DFT results

SiH<sub>3</sub>CH<sub>3</sub>* dissociation to SiH<sub>2</sub>CH<sub>3</sub>* + H* over Si-precovered, Si-terminated tetragonal WSi<sub>2</sub>(112) (14.5 adatoms/nm²) (supercell area of 1.24 nm²) was studied in harmonic transition-state theory on r2SCAN+rVV10//rev-vdW-DF2 (remark: the same calculation in rev-vdW-DF2 missed its lab check on clean surfaces' barriers; the surface itself rearranges; the layer rearranges into a lower form than its reference; an adsorbed state may be short-lived; the search may have missed a lower arrangement of the layer), where its log₁₀ of the forward rate constant k<sub>f</sub> (s⁻¹) at 200 °C equals 7.3, its log₁₀ of the forward rate constant k<sub>f</sub> (s⁻¹) at 300 °C equals 8.0 and its log₁₀ of the forward rate constant k<sub>f</sub> (s⁻¹) at 400 °C equals 8.5.

Within DFT (r2SCAN), dissolved K in RuAl (space group Pm-3m) (rich limits set by the pure elements or spontaneous vacancies, ignoring other compounds) (remark: this method missed its lab check; this route is in doubt) is found to have a Ru-rich equilibrium activation enthalpy of diffusion via V_Al, with its most stable site as the zero of energy of 5.42 eV and a Q (V_Al mechanism, equilibrium, Al-rich, from the most stable site) of 9.69 eV.

Within r2SCAN on r2SCAN+rVV10 geometries, an N atom (bonded to 2 H and C, and to Ru of the surface) of intact adsorbed (3-aminopropyl)triethoxysilane on clean Ru(0001) (θ = 0.63 nm⁻²) is found to have a Bader effective charge of nitrogen in the ground state of -1.18 e, a Bader charge on core-ionised N, counting the hole's positive charge of -1.30 e and a Bader electrons gained by the adsorbate upon core-hole creation (overestimates the charge transfer) of 0.54.

the step Al(Me-amd)I2_ads → Al(Me-amd)I_ads + I_ads over Al/Ir-terminated IrAl(110) (Me-amd: N,N'-dimethylacetamidinate) was studied in rev-vdW-DF2 (remark: this method missed its lab check; the barrier may be too low, as DFT didn't follow the whole path), where its saddle-point energy with respect to the gaseous reactant equals -2.52 eV.

a single In adatom on F-terminated Si(111) (one F per surface Si atom) was studied in DFT (PBEsol) (remark: the same calculation in r2SCAN+rVV10 missed its lab check on barriers; an idealized termination), where its hopping barrier along the easiest diffusion direction equals 0.121 eV.

A Ga atom (bonded to 5 O at 1.85 to 2.01 Å) in amorphous In-Ga-Zn-O (In:Ga:Zn = 3:1:1) (non-defective cell, melt-quench realization 8) was studied in LAK on r2SCAN geometries (remark: such values missed their lab check; a learned potential made the glass; the sign means little, as η is near 1), where its ⁷¹Ga quadrupolar coupling constant C_Q equals 22.5 MHz.

a lone Hf ad-atom on Mo(100) was studied in DFT (PBEsol) (remark: probably depends on the cell's size), where its energy change on exchange with a surface atom equals -0.454 eV.

HBr adsorbed on α-cristobalite SiO<sub>2</sub>(101) with 4.9 Cl per nm² (molecularly adsorbed at 0.61 per nm²) was studied in HSE06-D3//r2SCAN+rVV10 (remark: not checked against measurements), where its ΔE<sub>ads</sub> (negative means binding) equals -0.21 eV.